DFT results

Task: estimate the HISS result for the (11-20) surface of KTlO2 (R-3m) (3.4 Å film).
Answer: computed E_gap 3.57 eV

Task: estimate the LDA result for Ni5Ag3 (Cmmm).
Answer: V/N 12.3 Å3/atom

Q: What does r²SCAN+SOC give for NbRh2Al3 (P4/mmm)?
A: The E_f is -0.89 eV/atom.

Task: estimate the r2SCAN result for PdNi3 (R-3m).
Answer: V/N 11.8 Å3/atom

Task: estimate the SG4 result for CdHgSe2 (Cm).
Answer: E_f -0.35 eV/atom

Q: What does BLYP+D3(BJ) give for a sheet of AlSe (P63mc) (4 layers)?
A: The conduction band minimum below the vacuum level is 3.50 eV.

Q: What does PET-OMAD-S (machine-learned potential) give for a neutral Ga vacancy in Ba2RhPdGa (P4/nmm) (30-atom cell, from the pure elements)?
A: The defect formation energy is 2.08 eV.

Task: estimate the HSE06 result for Sc at the Ta position (site 1 of 2) in TiTa2NbC4 (P4mm) (1 in 8).
Answer: electronic density of states near the Fermi level (within about 0.4 eV) 0.239 states/eV per atom

Task: estimate the PBEsol+DMFT result for Hf3Mn8Al (P3m1).
Answer: largest long-lived d-shell local moment in the paramagnetic state 0.750 μ_B and maximum instantaneous local moment of a d shell 2.155 μ_B

Task: estimate the r2SCAN result for the (11-20) surface of Ba2AuO2Br (R-3m) (4.3 Å film).
Answer: conduction band minimum below the vacuum level 0.91 eV

Q: What does PBEsol+DMFT give for the (110) surface of HfPd2In (P4/mmm) (4.7 Å film)?
A: The largest long-lived d-shell local moment in the paramagnetic state is 0.022 μ_B, the maximum instantaneous local moment of a d shell is 0.778 μ_B and the quasiparticle mass enhancement factor m*/mb is 1.010.

Q: What does HISS give for ordered Ba0.5Ca0.5(001) surface (P4/nmm) (9.0 Å film)?
A: The computed E_gap is 0.00 eV.

Task: estimate the HSE12 result for SnPo(110) surface (F-43m) (7.6 Å film).
Answer: computed E_gap 0.84 eV

Task: estimate the HSE06 result for GaAl3BAs5(11-20) surface (R3m) (5.8 Å film).
Answer: ionization potential 5.08 eV

Q: What does HISS give for YNb2O6(010) surface (C2/m) (3.8 Å film)?
A: The computed E_gap is 0.00 eV.

Q: What does optB86b-vdW give for Mn substituting for V in B2 VRu (Pm-3m) (25% Mn)?
A: The electronic density of states near the Fermi level (within about 0.4 eV) is 1.236 states/eV per atom, the DOS spin polarization near EF is 0.21 %, the total spin magnetic moment of the cell is 3.612 μ_B and the largest atomic spin magnetic moment is 3.069 μ_B.

Task: estimate the HSE06 result for NaMoF6(001) surface (Fm-3m) (8.3 Å film).
Answer: magnetic moment 0.12 Bohr magnetons per atom

Task: estimate the PBEsol result for CsLi2BiBr6 (R-3).
Answer: V/N 35.8 Å3/atom

Task: estimate the HLE17 result for AgBiF4 (I41md).
Answer: computed direct band gap 4.681 eV

Q: What does mBEEF give for Mg2HfPt3(10-10) surface (P-3m1) (11.8 Å film)?
A: The electronic density of states near the Fermi level (within about 0.2 eV) is 0.485 states/eV per atom.

Q: What does r2SCAN give for the (110) surface of Mo2RhNi (Pmmm) (4.4 Å film)?
A: The avg. NN distance rNN is 2.510 Å, the geometric slab thickness excluding atomic radii is 2.712 Å and the minimum atomic pair distance r_min is 2.488 Å.

Q: What does r2SCAN give for Zn at the Al position in CoGa4Al (I4/mcm) (1 in 4)?
A: The substitution energy E_sub is 0.52 eV.

Q: What does HISS give for the (101) surface of Fe4Rh5Cu (P4/mmm) (5.8 Å film)?
A: The computed E_gap is 0.00 eV.

Task: estimate the HSE06 result for Al at the Ga position in Zr3GaN2 (P63/mmc) (1 in 6).
Answer: electronic density of states near the Fermi level (within about 0.4 eV) 0.348 states/eV per atom